[r2SCAN+rVV10//rev-vdW-DF2] reaction Mo(CH2CHCH2)Cp(CO)2* → Mo(CH2CHCH2)(CO)2* + (Cp)* on Mo(110) precovered with 1.1 (Cp) per nm², 1.75 nm² cell (remark: the same calculation in rev-vdW-DF2 missed its lab check on clean surfaces' barriers; it may split as it lands; the saddle has no imaginary mode on a rigid slab; a lower path may have been missed; DFT didn't follow the whole path): activation energy (E_a) relative to the adsorbed reactant state = 2.06 eV
[r2SCAN+rVV10//rev-vdW-DF2] the reaction Zr(cyclo[C(CH2)CHCHCHCH])(CH3O)(MeCp)(CH3)* → Zr(CH3O)(MeCp)(CH3)* + cyclo[C(CH2)CHCHCHCH]* on Si-terminated ZrSi2(021) (axes c < a < b) (remark: the same calculation in rev-vdW-DF2 missed its lab check): activation energy (E_a) relative to the adsorbed reactant state = 1.40 eV
[optB88-vdW//rev-vdW-DF2] decomposition of chemisorbed or physisorbed Hf(NH2)F to surface-bound Hf(NH2) and F on Hf/N-terminated HfN(100) (remark: the same calculation in rev-vdW-DF2 missed its lab check): activation energy (E_a) relative to the adsorbed reactant state = 1.62 eV
[rev-vdW-DF2] elementary step SiI3OCH(CH2N(CH3)2)(CH3)* → SiI3* + dmap* on Ni/Si-terminated NiSi(010), axis setting b < a < c, dmap: 1-dimethylamino-2-propoxide (remark: this method missed its lab check; the surface itself rearranges; the path may rise further; it probably has a faster way to split; only an estimate, as no saddle converged): activation energy (E_a) relative to the adsorbed reactant state = 0.18 eV
[RPBE//rev-vdW-DF2] splitting of surface-bound H2O into surface-bound OH and H on the rhodium (211) surface already carrying 1.7 ethylcyclopentadienyl ligands per square nanometer, 1.78 nm² cell: activation energy (E_a) relative to the adsorbed reactant state = 0.91 eV, E_a of the reverse step, with the products adsorbed apart as the reference = 1.28 eV
[optB88-vdW//rev-vdW-DF2] dissociation of adsorbed N2H4 into 2 adsorbed NH2 on Ir(111) at a Cp precoverage of 1.9 nm⁻², lateral cell area: 1.61 nm² (remark: the same calculation in rev-vdW-DF2 missed its lab check on clean surfaces' barriers; the layer has a lower arrangement that the search missed): activation energy (E_a) relative to the adsorbed reactant state = 0.40 eV
[rev-vdW-DF2] Al(CH3)Cl2* → AlCl2* + CH3* on Al/Ru-terminated RuAl(110) (remark: this method missed its lab check): activation energy (E_a) relative to the adsorbed reactant state = 0.31 eV, transition-state energy referenced to the vapour-phase reactant = -1.82 eV
[RPBE//rev-vdW-DF2] the reaction AlH(CH3)2* → Al(CH3)2* + H* on Al/Cu-terminated θ-CuAl2(101) (remark: it probably has a faster way to split): activation energy (E_a) relative to the adsorbed reactant state = 0.13 eV, transition-state energy referenced to the vapour-phase reactant = -0.63 eV